Computed values

compound & symmetry & theory & Debye temperature derived from elastic moduli [K] & measured \\
\hline
K2La2Si3O10 & I4/mmm & DFT (PBEsol) & 544.8 & - \\
B$_2$AlSb$_3$ & Imm2, No. 44 & DFT (PBEsol) & 377.7 & - \\
Sn$_5$C$_4$Ge & Imm2, No. 44 & PET-MAD-S 1.6 (machine-learned potential) & 392.5 & - \\
NaCl-type gallium(III) arsenide & - & PET-MAD-S 1.6 (machine-learned potential) & 294.9 & GaAs (cubic, F-43m): Debye temperature = 344 K \\
Heusler TmAu2In & Fm-3m & DFT (PBEsol) & 156.5 & - \\
bcc iron & - & optB88-vdW & 481.3 & Debye temperature = 470 K (α) \\
SiSn & P3m1, No. 156 & PW91 & 318.5 & - \\
2H-aluminium phosphide & - & DFT-LDA & 532.1 & AlP (F-43m): Debye temperature = 687 K (300 K) \\